Compound & Space group & System & Functional & Remark & Result \\
\hline
orthorhombic W5Ti2 & Fmmm, No. 69 & uniaxial strain ∥ [001]: +1.5%, transverse dimensions constant & PBEsol & - & density of states within about 0.2 eV of the Fermi energy 0.904 states/eV per atom; E_strained − E_unstrained 3.784 meV atom⁻¹; uniaxial stress (tension positive) 5.464 GPa \\
hcp La & P63/mmc & -1.2% uniaxial strain along [11-20] & LDA & - & density of states within about 0.2 eV of the Fermi energy 1.662 states/eV per atom; ⟨vF⟩ 4.018 10⁵ m/s; E_strained − E_unstrained 0.303 meV atom⁻¹; uniaxial stress (tension positive) -0.442 GPa \\
Nb3Cl8 & - & sheet & LDA & doubtful: the average over energy may be far from the value at the Fermi level itself, and can even change the other way & density of states within about 0.2 eV of the Fermi energy 0.477 states/eV per atom \\
LaHfCoAu & Amm2 & - & PBEsol & - & density of states within about 0.2 eV of the Fermi energy 0.800 states/eV per atom; ⟨vF⟩ 3.449 10⁵ m/s \\